Computed values

Crystal	Space group	Method	Formation energy per atom [eV/atom]
Cr7Ga2Te16	R-3m	r2SCAN+rVV10	-0.3
Sn13AcLaBa13O42	P1	B3LYP	-2.4